Simulation summary

clean Ir(111), reaction MoO2Cl2 → MoO2Cl* + Cl*, 1.02 nm² periodic slab model; rev-vdW-DF2//r2SCAN+rVV10 (remark: r2SCAN+rVV10 missed its lab check on barriers; a higher saddle may lie on the way); ETS − E(separated reactants): -1.83 eV; largest barrier from any local minimum along the path: 0.04 eV
SiO2(101) (α-cristobalite, 4.9 single SiOH/nm²), reaction O-H* + MoCl5 → O-MoCl4* + HCl, 1.63 nm² periodic slab model; rev-vdW-DF2//r2SCAN+rVV10 (remark: r2SCAN+rVV10 missed its lab check on barriers; a higher saddle may lie on the way); ETS − E(separated reactants): -0.82 eV
bare cubic TaN(100), distorted, reaction BuPO3H2 → O2P(OH)Bu* + H* (by O-H scission, on the surface's metal atoms; BuPO3H2 = butylphosphonic acid), 1.54 nm² periodic slab model; RPBE//r2SCAN+rVV10 (remark: r2SCAN+rVV10 missed its lab check on barriers; a structure isn't fully relaxed; its electronic state is in doubt; the ideal slab's distortion is peculiar to this cell); ETS − E(separated reactants): 0.15 eV
clean W(110), reaction MoOF4 → MoF4* + O* at a full inhibitor layer of acetylacetone (enol) (bound by Hacac → C5H7O2* + ½ H2; 2.7 per nm²), less one molecule per cell,, 1.48 nm² periodic slab model; optB88-vdW//r2SCAN+rVV10 (remark: not checked against measurements; its electronic state is in doubt); ETS − E(separated reactants): -3.78 eV; ΔE‡ (from the adsorbed state): 0.30 eV; ETS(inhibited) − ETS(uninhibited), each at its best site: -0.15 eV; reaction energy from the separated reactants to the adsorbed products: -4.62 eV
a-Al2O3 (7.2 OH/nm²), reaction O-H* + MoCl5 → O-MoCl4* + HCl at a full inhibitor layer of phenol (bound by phenol + OH* → C6H5O* + H2O; 3.6 per nm²), less one molecule per cell,, 1.11 nm² periodic slab model; rev-vdW-DF2//r2SCAN+rVV10 (remark: not checked against measurements; one patch of a glass that a learned potential made; the slab has a lower form); ETS − E(separated reactants): -0.18 eV; ΔE‡ (from the adsorbed state): 0.92 eV; ETS(inhibited) − ETS(uninhibited), each at its best site: 0.83 eV; reaction energy from the separated reactants to the adsorbed products: -0.69 eV; overall energy change of reaction from isolated reactants to isolated products: -0.58 eV
bare TiN(100) slab, reaction Ru(tmm)(CO)3 → Ru(tmm)(CO)2* + CO* (Ru(tmm)(CO)3 = tricarbonyl(trimethylenemethane)ruthenium) at a full inhibitor layer of acetic acid (bound by AcOH → C2H3O2* + ½ H2; 5.6 per nm²), 1.78 nm² periodic slab model; rev-vdW-DF2//r2SCAN+rVV10 (remark: not checked against measurements; from a constrained structure, not a true saddle; its electronic state is in doubt); ETS − E(separated reactants): 3.20 eV; ΔE‡ (from the adsorbed state): 3.59 eV; ETS(inhibited) − ETS(uninhibited), each at its best site: 3.50 eV
a-Si3N4 with 4.3 F/nm² and 4.3 NH/nm², reaction HfCp(NMe2)3 → Hf(C5H5)(NMe2)2* + NMe2* (opening one of the surface's Si-N bonds; HfCp(NMe2)3 = (cyclopentadienyl)tris(dimethylamido)hafnium), 1.16 nm² periodic slab model; ωB97M-V//r2SCAN+rVV10 (remark: r2SCAN+rVV10 missed its lab check on barriers; a higher saddle may lie on the way; crowded by its periodic images; its edge-sharing tetrahedra may be unusually reactive; one patch of a glass that a learned potential made; the saddle covers only part of the step; the slab has a lower form); ETS − E(separated reactants): -0.95 eV
clean Mo(110), reaction Mo(MeCp)(CO)2(NO) → O* + C8H7MoNO2* (Mo(MeCp)(CO)2(NO) = dicarbonyl(methylcyclopentadienyl)(nitrosyl)molybdenum) at a full inhibitor layer of acetic acid (bound by AcOH → C2H3O* + O* + ½ H2; 3.9 per nm²), less one molecule per cell,, 1.54 nm² periodic slab model; r2SCAN+rVV10 (remark: not checked against measurements; an unconfirmed saddle); ETS − E(separated reactants): -4.28 eV; ETS(inhibited) − ETS(uninhibited), each at its best site: 2.50 eV
amorphous Ta2O5 with 4.7 OH per nm², reaction O-H* + MoO2Cl2 → O-MoO2Cl* + HCl at a full inhibitor layer of trimethoxy(propyl)silane (bound by Si(nPr)(OMe)3 + H* → SiC5H13O2* + CH4O; 1.6 per nm²), 1.27 nm² cell; ωB97M-V//r2SCAN+rVV10 (remark: not checked against measurements; one patch of a glass that a learned potential made; the slab has a lower form); ETS − E(separated reactants): -0.27 eV; ΔE‡ (from the adsorbed state): 0.67 eV; ETS(inhibited) − ETS(uninhibited), each at its best site: 0.85 eV; reaction energy from the separated reactants to the adsorbed products: -0.75 eV; overall energy change of reaction from isolated reactants to isolated products: -0.34 eV
bare Cu(111), reaction C4H10O3P* + H2 → BuPO3H2 + H* at a full inhibitor layer of butylphosphonic acid (bound by BuPO3H2 → PC4H10O3* + ½ H2; 5.4 per nm²), 1.48 nm² cell; RPBE//r2SCAN+rVV10 (remark: r2SCAN+rVV10 missed its lab check on layers' densities and losses; the saddle may be that of another motion; the top comes before the co-reactant splits); ETS − E(separated reactants): 1.46 eV
Ru(0001) with O adatoms occupying 25% of the hcp hollow sites in a (2×2) array, reaction Ru(EtCp)2 → Ru(EtCp)* + EtCp* (Ru(EtCp)2 = bis(ethylcyclopentadienyl)ruthenium), 1.01 nm² periodic slab model; RPBE//r2SCAN+rVV10 (remark: r2SCAN+rVV10 missed its lab check on barriers; a structure isn't fully relaxed; the saddle may be that of another motion); ETS − E(separated reactants): 3.06 eV
amorphous-phase TiO2, reaction Ti-O + H2O → Ti-OH + H-O of one molecule with one Ti-O bond, lowest-lying among such bonds considered; r2SCAN on r2SCAN+rVV10 geometries (remark: barely checked against measurements; a learned potential made the glass; probably about 0.2 eV too low, to judge by coupled cluster on molecules; the search is unsure in glasses with a metal; the attacked bond doesn't fully break); ETS (vs. free gas + empty glass): -0.17 eV
a-HfO2 (6.7 OH/nm²), reaction O-[C3H9Si]* + Hf(NMe2)4 → O-Hf(NMe2)3* + [C3H9Si]NMe2 (Hf(NMe2)4 = tetrakis(dimethylamido)hafnium) at a full inhibitor layer of methoxytrimethylsilane (bound by SiMe3(OMe) + H* → SiC3H9* + CH4O; 2.5 per nm²), less one molecule per cell,, 1.19 nm² periodic slab model; optB88-vdW//r2SCAN+rVV10 (remark: not checked against measurements; one patch of a glass that a learned potential made); ETS − E(separated reactants): 0.13 eV; ΔE‡ (from the adsorbed state): 1.39 eV; reaction energy from the separated reactants to the adsorbed products: -1.07 eV; overall energy change of reaction from isolated reactants to isolated products: -0.71 eV
Ru(0001) surface covered by disordered RuO2 with 3.8 OH/nm² (Ru native-oxide model), reaction O-H* + Ru(tmm)(CO)3 → O-Ru(CO)3(tmm·H)* (Ru(tmm)(CO)3 = tricarbonyl(trimethylenemethane)ruthenium) at a full inhibitor layer of (dimethylamino)trimethylsilane (bound by SiMe3(NMe2) + H* → SiC3H9* + C2H7N; 2.5 per nm²), 1.57 nm² periodic slab model; rev-vdW-DF2//r2SCAN+rVV10 (remark: not checked against measurements; a surface atom is drawn up, over an unknown barrier; from a constrained structure, not a true saddle; its electronic state is in doubt; one patch of a glass that a learned potential made; the true top may be higher); ETS − E(separated reactants): 1.90 eV; ΔE‡ (from the adsorbed state): 2.34 eV; ETS(inhibited) − ETS(uninhibited), each at its best site: 1.80 eV